Simulation summary

α-cristobalite SiO₂(101) surface with 4.9 Si-H groups per nm², reaction Si-H* + HfCl4 → Si-Cl* + HfHCl3, 1.63 nm² supercell, gas pressure 10 Pa by transition-state theory on r²SCAN+rVV10 (remark: this method missed its lab check on sticking probabilities) → log10 of the net rate per site in s⁻¹ at 150 °C, ignoring competing reactions -9.1, log10 of the net rate per site in s⁻¹ at 250 °C, ignoring competing reactions -7.5, log10 of the net rate per site in s⁻¹ at 350 °C, ignoring competing reactions -6.3, log10 of the net rate per site in s⁻¹ at 450 °C, ignoring competing reactions -5.5